Simulation summary

Sr2ZnBi2 [Cmc21]; PBEsol+D3 (remark: doubtful: it includes the strain energy of another functional's geometry); formation energy per atom -0.7 eV atom⁻¹
B7N2P4As [R3m]; PBEsol; formation energy per atom -0.2 eV atom⁻¹
PtS [P42/mmc]; r2SCAN; formation energy per atom -0.5 eV atom⁻¹; vs experimental value: formation enthalpy -82.43 kJ/mol (cooperite, 298.15 K)
Au2HfCl2Br4 [C2/m]; PBEsol; formation energy per atom -0.9 eV atom⁻¹